Calculations on LuGaO3 in P63cm with r2SCAN yield a formation energy of -3.0 eV atom⁻¹.
With r2SCAN, we obtain for CoNi3Si4 in Pm a formation energy of -0.5 eV atom⁻¹.
With PBEsol, we obtain for SrRu2Sb2 in I4/mmm a formation energy of -0.4 eV atom⁻¹.
With r2SCAN+rVV10, we obtain for Hf4Zn2N in Fd-3m a formation energy of -0.8 eV atom⁻¹.
Calculations on Ag2CdSiS4 in I-42m with r2SCAN+rVV10 yield a formation energy of -0.5 eV atom⁻¹.
With r2SCANh, we obtain for ScIn24Al7N32 in P1 a formation energy of -0.4 eV atom⁻¹.
Calculations on Ga7AlSb8 in F-43m with r2SCAN yield a formation energy of -0.2 eV atom⁻¹.
With r2SCAN, we obtain for Mg5Pd in P-62m a formation energy of -0.2 eV atom⁻¹.
Calculations on In5Sn6 in C2/m with r2SCAN+rVV10 yield a formation energy of 0.1 eV atom⁻¹.
With r2SCAN, we obtain for rock-salt CaO in Fm-3m a formation energy of -3.2 eV atom⁻¹. In the lab, it shows a formation enthalpy of -151.9 kcal/mol (rock-salt, 298 K).
Calculations on Fe5CoGe6 in P2/m with r2SCAN yield a formation energy of 0.0 eV atom⁻¹.
With HSE06, we obtain for Sn3WO6 in C2/c a formation energy of -1.4 eV atom⁻¹.
With r2SCAN, we obtain for Na5BrCl4 in R-3m a formation energy of -2.0 eV atom⁻¹.
With r2SCAN, we obtain for KGe3As3 in Pbam a formation energy of -0.3 eV atom⁻¹.
Calculations on Zr3Cd3O in Fd-3m with r2SCAN+rVV10 yield a formation energy of -0.9 eV atom⁻¹.
With r2SCAN, we obtain for ZnNiF6 in R-3 a formation energy of -2.1 eV atom⁻¹.
Calculations on Mo2GaC MAX phase with r2SCAN yield a formation energy of -0.1 eV atom⁻¹.
Calculations on Zr9W4B in P6_3/mmc with LDA yield a formation energy of -0.1 eV atom⁻¹.
Calculations on La6MgCo2 in Immm with r2SCAN yield a formation energy of 0.0 eV atom⁻¹.
Calculations on SrCaInN in Cmcm with r2SCAN yield a formation energy of -0.8 eV atom⁻¹.
Calculations on HgZnSiS4 in I-4 with r2SCAN yield a formation energy of -0.7 eV atom⁻¹.
With r2SCAN+rVV10, we obtain for Cd2AlSbSe2 in P3m1 a formation energy of -0.6 eV atom⁻¹.
Calculations on RbWOBr4 in C2/m with r2SCAN yield a formation energy of -1.4 eV atom⁻¹.
Calculations on NaMo3Te3 in P6_3/m with r2SCAN yield a formation energy of -0.5 eV atom⁻¹.